| compound | system | theory | remark | infrared intensity (per cell, field normal to the surface) [km/mol] |
|---|---|---|---|---|
| α-cristobalite SiO2(101) with 4.9 single silanols per nm² | band of the O-H stretch of hydrogen-bonded OH bonded to Si (the lower in wavenumber of 2 such; one mode per cell) at the reacting site after the step O-H* + SiMe3(NEt2) → O-SiMe2(NEt2)* + CH4, 1.6 nm² cell | rev-vdW-DF2 | not checked against measurements; the product may have lower forms | 1200 |